[HSE06@PBE] SnSi9 (space group Cm): theoretical minimum direct band gap = 1.106 eV
[LDA] NiSe, nanosheet: softest optical mode frequency at q = 0 (negative if unstable) = 82.69 cm-1